Computed values

- rutile-phase TiO2 containing 2 Al in place of Ti and 1 vacant O site per 16 formula units, most stable candidate in the search, -1% biaxially strained (001) layer with Cm symmetry, rutile prototype axes with b ≥ a: GGA-PBEsol (remark: not checked against measurements; the rutile cell can't hold a distortion that may lower it; functionals disagree on whether it's polar; the cell is polar, so this may be a frozen ferroelectric's response; undoped rutile TiO2 comes out much too soft; includes local shifts around the defects) ionic dipole moment per unit volume from formal charges 8.7 μC/cm²
- a (111) superlattice of perovskite SrTiO3 and CaZrO3, 3 and 1 cation planes in turn, stress-free, space group R3, pseudocubic axes a ≤ b ≤ c: r2SCAN+rVV10 (remark: not checked against measurements; the cell is polar, so this may be a frozen ferroelectric's response; omits the quantum motion that keeps real SrTiO3 non-polar) ionic dipole moment per unit volume from formal charges 19.7 μC/cm²
- anatase TiO2 co-doped with 1 La and 1 V on Ti sites per 8 formula units, stress-free P1 structure, lowest-energy arrangement identified, parent anatase axes, a ≤ b: GGA-PBEsol (remark: not checked against measurements; functionals give different space groups; the cell is polar, so this may be a frozen ferroelectric's response; includes local shifts around the defects) ionic dipole moment per unit volume from formal charges 8.3 μC/cm²
- perovskite-type BaTiO3, epitaxial (001) film, -3% in-plane biaxial strain, P4mm symmetry, axes apc ≤ bpc: DFT-LDA (remark: not checked against measurements; the cell is polar, so this may be a frozen ferroelectric's response) ionic dipole moment per unit volume from formal charges 28.9 μC/cm²
- anatase polymorph of TiO2 with 1 O-site vacancy and substitution of 2 Ti by Y per 16 formula units, stress-free P1 structure, lowest-energy arrangement identified, parent anatase axes, a ≤ b: GGA-PBEsol (remark: not checked against measurements; the anatase cell is probably only metastable; functionals disagree on whether it's polar; the cell is polar, so this may be a frozen ferroelectric's response; includes local shifts around the defects) ionic dipole moment per unit volume from formal charges 3.1 μC/cm²
- TiO2 (rutile), (111) film clamped to the lattice of SnO2, space group Cc, the ideal rutile cell's axes a ≤ b: GGA-PBEsol (remark: not checked against measurements; the cell is polar, so this may be a frozen ferroelectric's response; undoped rutile TiO2 comes out much too soft) ionic dipole moment per unit volume from formal charges 31.0 μC/cm²
- CaTiO3 perovskite with 2 Y on Ca sites and 1 calcium vacancy per 8 f.u., most stable configuration found, stress-free, Pm symmetry, pseudocubic setting (a ≤ b ≤ c): GGA-PBEsol (remark: not checked against measurements; the perovskite cell's tilts and polarity may come from its cation order; the cell is polar, so this may be a frozen ferroelectric's response; includes local shifts around the defects) ionic dipole moment per unit volume from formal charges 20.1 μC/cm²
- BaTiO3 (perovskite, 8 f.u. cell, 3 Sn in place of Ti), one fully relaxed SQS supercell, Cm symmetry, apc ≤ bpc ≤ cpc: DFT-LDA (remark: not checked against measurements; the cell is polar, so this may be a frozen ferroelectric's response; includes local shifts around the defects) ionic dipole moment per unit volume from formal charges 11.8 μC/cm²